Calculated properties

periclase (MgO), Re-for-Mg substitution, charge +2, spin 3/2, about Oh symmetry, nucleus: Mg with 6 O at 2.05 to 2.15 Å, 3.04 Å from the atom with the most spin, mean of 12 alike; DFT-HSE06 (remark: the isotropic part lacks core polarization); ²⁵Mg principal hyperfine coupling constant of smallest magnitude: -0.36 MHz; magnesium-25 hyperfine interaction along the principal axis of second-strongest coupling: -0.37 MHz; ²⁵Mg HFC principal component Aii (largest in magnitude): -0.83 MHz
reaction of H₃O⁺(aq) with the MoO₃ model cluster MoO₂(OH)-OMoO₂OH that hydrolyzes the Mo–O bond, 2 further explicit waters, etchant at 1 mol/L, hydrolysis; ωB97M-V/SMD//B3LYP-D4 (remark: this method missed its lab check; the change with temperature is unreliable; the metal has fewer neighbors than in many solids, so may react far more easily than its film; the metal may hold too few waters; ωB97M-V's barriers on metals are below measured ones; forms with a further bridge, which can be much lower, were left out); overall free-energy barrier ΔG‡ (80 °C, largest climb from the reactants or any earlier minimum): 58.2 kJ mol⁻¹; log10 of the Eyring rate constant per bond (s⁻¹) at 80 °C and 1 M etchant: 4.3; overall free-energy barrier ΔG‡ (160 °C, largest climb from the reactants or any earlier minimum): 73.4 kJ mol⁻¹; log10 of the Eyring rate constant per bond (s⁻¹) at 160 °C and 1 M etchant: 4.1
reaction Rh(EtCp)(chd)* → Rh(chd)* + (EtCp)* on Rh(211) precovered with 7.3 CO per nm², 1.78 nm² cell, chd: 1,3-cyclohexadiene; rev-vdW-DF2 (remark: this method missed its lab check on clean surfaces' barriers; the barrier may be far too high, as the path may not begin at the reactant's lowest pose; a lower path may have been missed); intrinsic activation energy of the surface step, from the adsorbed reactant: 1.66 eV; saddle-point energy with respect to the gaseous reactant: -1.05 eV
m-HfO₂, complex formed by a Nb-for-Hf substitution and a F-for-O substitution, in its lowest form at each charge; DFT-r2SCAN (remark: the supercell may bias an open shell's anisotropy; not checked against measurements); dE_f/dε for biaxial strain in the (001) plane, tension positive, q = 0: -10 meV/%; dE_f/dε (uniaxial stress ∥ [100], tensile ε > 0, q = 0): -26 meV/%
ordered Ga₀.₂₅Al₀.₇₅P (P4̄3m), Rh-for-Al substitution, an ordered alloy; DD-RSH-CAM (remark: less sure for a partly filled d or f shell); charge-state transition level (+1/0) referenced to the VBM: 0.83 eV; charge-state transition level (+1/0) under the CBM: 1.63 eV; charge-state transition level (0/-1) referenced to the VBM: 1.20 eV; charge-state transition level (0/-1) under the CBM: 1.26 eV
w-AlN, P-for-Al substitution, net spin 1 μB at charge -1 and 0 μB at charge -2; DD-r²SCAN (remark: one charge is never the lowest (negative U); such barriers missed their lab check, and real ones can be far lower); Eb,n (classical, CC diagram, q = -1 before capture): 0.08 eV; Marcus electron-capture barrier, q = -1: 0.09 eV
IrO₂ (P4₂/mnm), Cr-for-Ir substitution; PBEsol on r²SCAN geometries (remark: not checked against measurements); solution energy of Cr relative to bulk Cr and bulk Ir: -3.22 eV
As_2O≡Ga• centre near the interface of Al₂O₃ on cation-terminated In₀.₅Ga₀.₅As(001), 0.5 Å into the In0.5Ga0.5As from interface 2, the lower cation-terminated (001) face of In0.5Ga0.5As against Al2O3, total charge 0, reaction: Ga• + H2S → Ga-SH + H; r²SCAN + harmonic transition-state theory (remark: one path at one site in one model; the released atom ends up bonded, not free; only H's modes are counted; no tunnelling; not checked against measurements); factor by which the forward reaction is faster with hydrogen than with deuterium at 125 °C: 3.7; factor by which the forward reaction is faster with hydrogen than with deuterium at 400 °C: 2.2
an N dangling bond (backed by two Ga and one Al) with added F near the interface of Si3N4 on the polar faces of Al0.25Ga0.75N, 1.1 Å into the Al0.25Ga0.75N from interface 2, the N face, (000-1), of Al0.25Ga0.75N against Si3N4; DFT-r2SCAN (remark: one site in one model; shallow levels aren't counted; a lower structure may be missing; the passivant doesn't stay bonded at the defect; the defect moves or rebonds away from this site; a nearby site is lower; a lower state of another sort isn't counted; its depth differs with its charge); equilibrium trap charge state with the Fermi level at Ev of Al₀.₂₅Ga₀.₇₅N: 0.00 e; q(EF = E_CBM), Al₀.₂₅Ga₀.₇₅N: -2 e
initially clean Ge(100)-p(2×2) (asymmetric dimers) with 9.4 F/nm² added, recoil ejection of GeF from the surface, kick along the outward normal to the group GeF as a whole, which has 2 Ge-Ge and 2 Ge-F bonds to the surface and whose Ge lies 1.73 Å below the highest atom, 1.28 nm² cell at 0 K; RPBE on r²SCAN geometries (remark: the same calculation in r2SCAN missed its lab check on differences between elements' cohesive energies; may be of another electronic state than r2SCAN's); unrelaxed removal energy of neutral GeF (all atoms fixed): 3.87 eV
Si(100)-(2×1) with Br-saturated dimers (1 Br on each dimer Si), one impact of a neutral 35 eV Ar atom, incident along the normal, aimed at a point 0.1 Å from the highest atom, which is Br, on a line that passes 0.10 Å from Br 2.1 Å above the top and 0.70 Å from Si at the top, slab at 0 K, at the moment of the greatest force on the projectile; PBEsol on r²SCAN geometries (remark: not checked against measurements; one trajectory, not a mean); E_pot relative to the resting slab plus the isolated projectile: 23.51 eV
the reaction Si3H8* → SiH3SiHSiH3* + H* on Si-terminated TaSi2(10-12) precovered with 7.9 Br per nm², 1.53 nm² cell; RPBE//rev-vdW-DF2 (remark: not checked against measurements; the surface itself rearranges; an adsorbed state may be short-lived; it may split as it lands; the layer has a lower arrangement that the search missed; may include a further rebuilding of the surface); reaction energy at infinite separation of the adsorbed species: 1.47 eV